Computed values

formula, space group, case, method, result
Zr₂PdMn₃Al₂, "P3m1, #156", -, MACE-MPA-0 (machine-learned potential), atomic volume 16.6 Å³/atom
Ag₂VPO₆, "C2/m, #12", ε_biax = +2% in the (100) plane, PET-MAD-S 1.6 (machine-learned potential), ΔE vs. the undeformed cell 5.733 meV/atom; ⟨σ∥⟩ (tension positive) 3.644 GPa
HfSn₄Se₁₀, "P3̄m1, #164", -, sX-LDA, calculated Eg 0.85 eV
KAuCdS₂, "P2/c, #13", -, DFT-PBEsol, calculated Eg 1.95 eV